First-principles data

We ran r²SCAN on Mn at the Σ17(410)[001] STGB in fcc Cu (solute coverage of one atom per 0.79 nm²) (remark: not checked against measurements) and found that its solute energy at the most stable free-surface site on either side of the fracture, relative to substitutional solution in bulk Cu (negative = segregates) is -0.20 eV.
When interfacial Ni in the Cu(111)/N-TaN(0001) coincidence interface (N-terminated TaN, WC structure type) (solute coverage 1 atom per 0.66 nm², 4:3 coincidence cell, 30° rotation, TaN strained -0.6% and -0.6%) is calculated with r²SCAN (remark: not checked against measurements; an idealized interface, with no sites tried inside the TaN; the fracture surfaces are metastable), the surface segregation energy, substitutional solute in bulk Cu to the TaN fracture surface, negative if bound is 0.00 eV.
When Bi segregant at the coincidence interface between Cu(111) and β-Si3N4(0001) (solute coverage 1 atom per 0.50 nm², 9:1 coincidence cell, 0° rotation, Si3N4 strained -0.3% and -0.3%) is calculated with r²SCAN (remark: not checked against measurements; an idealized interface, with no sites tried inside the Si3N4; the conductor would break within itself first; the fracture surfaces are metastable; includes a transfer of charge that parted faces wouldn't have), the surface segregation energy, substitutional solute in bulk Cu to the Si3N4 fracture surface, negative if bound is -2.15 eV.
When interfacial P in the Cu(111)/N-TiN(111) coincidence interface (N-terminated TiN) (solute coverage 1 atom per 0.66 nm², 4:3 coincidence cell, 30° rotation, TiN strained -2.4% and -2.4%) is calculated with r²SCAN (remark: not checked against measurements; an idealized interface, with no sites tried inside the TiN), the solute segregation energy to the free Cu fracture surface relative to a substitutional site in bulk Cu (negative if bound) is -1.01 eV.